Crystal & Symmetry & System & Theory & Remark & Result & experiment \\
\hline
Ge2SiC & P3m1 & Mg substituting for Si, 1 in 9 & PW91 & - & DOS within ~0.4 eV of EF 0.175 states/eV per atom & - \\
ordered MgSe₀.₇₅Te₀.₂₅ & Cm & (010) surface plane, t_film = 4.3 Å & LDA & - & ionization energy 6.42 eV & - \\
ordered Hf₀.₅Ti₀.₅Si₂ & F222 & (110) surface plane, t_film = 4.2 Å & r2SCAN & doubtful: it includes the strain energy of another functional's geometry & surface energy σ 1.93 J m⁻² & - \\
ordered AlP₀.₇₅As₀.₂₅ & P4̄m2 & neutral arsenic vacancy, 32-atom supercell at +1.5% (001) epitaxial strain & r2SCAN & doubtful & total spin moment ms of the cell 1 Bohr magnetons & - \\
Li₄La₂TlIn & R3̄m & silicon-for-thallium substitution, 1-in-4 replacement & PBE & - & energy of substitution -0.03 eV & - \\
α-gallia & R3̄c & (0001) surface plane, t_film = 13.4 Å & HSE06@PBE & - & calculated energy band gap 4.53 eV & bulk Ga2O3 (α, corundum, R-3c): band gap 5.1 eV \\
ordered Hf₀.₅Zr₀.₅S₂ & C2/m & - & PBE0@PBE & - & calculated energy band gap 2.30 eV & - \\
bismuth monotelluride (BiTe) & P3̄m1 & selenium-for-tellurium substitution (site 2 of 3), with 16.7% selenium & PBE+D3(BJ) & - & cell length a 4.389 Å; lattice constant c 23.49 Å; doped-site bond distance d_avg, averaged over the 6 nearest neighbours 3.137 Å; change in cell volume per atom -2.514 % & - \\
In2Al2P3As & Pmm2 & neutral P vacancy (site 2 of 2), 32-atom cell & PBE & doubtful & total spin moment ms of the cell 0.328 Bohr magnetons; largest local magnetic moment (spin contribution) 0.028 Bohr magnetons & - \\
ordered ZnS₀.₅Te₀.₅ & R3m & (112̄0) surface plane, t_film = 6.2 Å & HSE06@PBE & - & calculated smallest valence-to-conduction band gap at the same k-point 2.718 eV & - \\
boron nitride (BN) & Fmm2 & neutral boron vacancy, 24-atom supercell, B-rich conditions & PBE & doubtful: it includes the strain energy of another functional's geometry & formation energy 9.85 eV & - \\
PtPdSi₂ & Pmc2₁ & (010) surface plane, t_film = 12.0 Å & PBE & doubtful: it includes the strain energy of another functional's geometry & surface energy σ 1.97 J m⁻² & - \\